Calculations on BaLaOF₃ (space group P4/nmm, tetragonal) with r²SCAN yield a shear modulus of 37 GPa and an elastic modulus (E) of 97 GPa. Calculations on Tb₄HfAl₁₅ (space group R3̄m, rhombohedral) with r²SCAN yield a shear modulus of 67 GPa and an elastic modulus (E) of 161 GPa.